Simulation summary

At the DFT-HSE06 level, SnGeSi4 (P3m1) shows an effective mass of electrons of 0.27 m₀.
At the PET-OMat-S (machine-learned potential) level, Lu2TiNbGe2 (P-4m2) shows an elastic modulus C44 of 54.86 GPa, a VRH Poisson's ratio of 0.279, an aggregate compressional wave velocity VP of 4.290 km s⁻¹, a polycrystalline shear wave velocity of 2.374 km s⁻¹ and a Debye temperature from elastic constants of 289.0 K.